K₂Mn₂C₁₂O₁₂·2H₂O in P2₁/c
functional: r2SCAN+rVV10 shifted to the HSE06 gap
refractive index at 589 nm (along b): 1.75
refractive index at 589 nm (along c): 1.79
refractive index at 589 nm (perpendicular to the bc plane): 1.83

TlCuNpTe₃ (thallium copper neptunium telluride) in Cmcm
functional: r2SCAN+rVV10 shifted to the HSE06 gap
refractive index at 589 nm (along a): 3.45
refractive index at 589 nm (along b): 3.23
refractive index at 589 nm (along c): 3.36